Formula & Symmetry & Case & Functional & Remark & Result \\
\hline
bulk ZnF2 & P42/mnm & etch reaction ZnF2(s) + HBr(g) → ZnFBr(g) + HF(g) & r2SCAN+rVV10 & - & overall reaction energy per atom removed 2.01 eV \\
the gas-phase reaction In(SiH3)Cl2 → In(SiH3)Cl + Cl & - & - & ωB97M-V//PBE0-D3(BJ) & not checked against measurements & bond dissociation enthalpy at 298 K 386.5 kJ/mol; Gibbs energy of reaction at 298 K and 1 bar 343 kJ/mol; Gibbs energy of reaction at 500 K and 1 bar 312 kJ/mol; Gibbs energy of reaction at 700 K and 1 bar 281 kJ/mol \\
clean Al(110) surface after uptake of 1.1 I atoms/nm² & - & 0.90 nm² cell & r2SCAN+rVV10 & this method missed its lab check on level shifts & work function 4.28 eV; change in work function from the unmodified surface 0.10 eV \\
gas-phase reaction SbBr3 → SbBr2 + Br & - & - & a collision-limit estimate on r2SCAN-D4//PBE0-D3(BJ) & not checked against measurements & log10 of an upper bound on the high-pressure rate constant in s⁻¹ (200 °C) -12.9; log10 of an upper bound on the high-pressure rate constant in s⁻¹ (300 °C) -7.7; log10 of an upper bound on the high-pressure rate constant in s⁻¹ (400 °C) -4.0 \\
Si (silicon) & - & hafnium interstitial, charge +2, spin 1, about C3v symmetry & HSE06 & the ground state is unsure & net spin on all the Hf atoms 0.60 electrons; net spin on all the Si atoms 1.40 electrons \\
decomposition of surface-bound CH3CH(CH)OH to surface-bound CH3C(CH)OH and hydrogen adatom on Rh(111) & - & - & harmonic transition-state theory on RPBE//rev-vdW-DF2 & - & log10 of the forward rate constant in s⁻¹ (200 °C) 9.8; log10 of the forward rate constant in s⁻¹ (300 °C) 10.4; log10 of the forward rate constant in s⁻¹ (400 °C) 10.9; log10 of the backward rate constant in s⁻¹ (300 °C, per site at unit coverages) 8.1 \\
RuAl(110) (clean surface) & - & surface Ru atom (bonded to H, 6 Al and 4 Ru; level with the adsorbate-free surface's top heavy atom; one of 2 alike) beside reacted SiH3Cl (split into SiH (on Ru), 2 × H (on Ru) and Cl (on Al and Ru)), coverage 1.00 per nm² & r2SCAN+rVV10 & other products may be lower & bond length Ru-H 1.87 Å; shortest bond length Ru-Al 2.54 Å; longest bond length Ru-Al 2.60 Å; shortest bond length Ru-Ru 2.94 Å; longest bond length Ru-Ru 3.01 Å \\
gas-phase reaction ZnEt2(OH2) → ZnEt2 + H2O & - & - & PBE0-D3(BJ) & - & Zn-O distance to the leaving ligand in the reactant 2.428 Å; total Wiberg-Mayer bond order to the leaving ligand 0.05; relaxed force constant of the bond that breaks 15 N/m; Bader charge on the leaving ligand in the reactant 0.02 e; electronic dissociation energy to unrelaxed fragments 31 kJ/mol \\
otherwise H-covered Ge(001)-2×1 & - & reaction Si4H10(g) → Si2H5* + Si2H5* (dissociative adsorption) at the two atoms of one dimer (bare Ge and bare Ge), 2.56 nm² cell & transition-state theory on HSE06-D3(BJ)//r2SCAN+rVV10 & r2SCAN+rVV10 missed its lab check on barriers & log10 of the rate of crossing the barrier in s⁻¹ (from the gas at 1 Torr, per free site, 400 °C) 4.2; log10 of the rate of crossing the barrier in s⁻¹ (from the gas at 1 Torr, per free site, 500 °C) 3.7; log10 of the rate constant of crossing the barrier in s⁻¹ (from the adsorbed state, 300 °C) 9.7; log10 of the rate constant of crossing the barrier in s⁻¹ (from the adsorbed state, 400 °C) 10.0; log10 of the rate constant of crossing the barrier in s⁻¹ (from the adsorbed state, 500 °C) 10.3 \\
aqueous-phase Si–C scission by F⁻ in the Si(OH)3-CH2SiH3 cluster model of SiC or SiCO & - & 2 further explicit waters, etchant at 1 mol/L, associative path & DLPNO-CCSD(T)/CBS//B3LYP-D4 plus ωB97M-V/SMD solvation & this method missed its lab check & Gibbs energy barrier at 25 °C (largest rise from the reactants or any minimum reached first) 115.1 kJ/mol; log10 of the Eyring rate per bond in s⁻¹ (25 °C, 1 mol/L of etchant) -7.4 \\
gaseous triethoxyphosphine (P(OEt)3) & - & P atom (bonded to 3 O), isolated molecule & r2SCAN+rVV10 & - & shortest bond length P-O 1.61 Å; longest bond length P-O 1.65 Å \\
ion-pair production in the gas phase (e + TiOCl → TiO⁺ + Cl⁻ + e) & - & - & B2GP-PLYP-D3(BJ)//ωB97X-D3(BJ) & not checked against measurements & thermochemical threshold energy at 0 K 7.88 eV \\